Computed values

crystal & method & remark & thermodynamic threshold (T = 0 K) [eV] \\
\hline
gas-phase dissociative ionization e⁻ + RhCp(C2H4)(CO) → RhCp(C2H4)⁺ + CO + 2 e⁻ & ωB97M-V//ωB97X-D3(BJ) & not checked against measurements; far from the other functionals & 8.51 \\
dissociative attachment process e + InBr$_3$ → Br + InBr$_2$⁻ in the gas phase & r2SCAN-D4//ωB97X-D3(BJ) & not checked against measurements & -0.07 \\
dissociative attachment process e + SiHF$_2$I → F + SiHFI⁻ in the gas phase & PBE0-D3(BJ)//ωB97X-D3(BJ) & not checked against measurements & 4.13 \\
gas-phase ion-pair dissociation e⁻ + WO$_2$S → WOS⁺ + O⁻ + e⁻ & ωB97M-V//ωB97X-D3(BJ) & not checked against measurements & 13.16 \\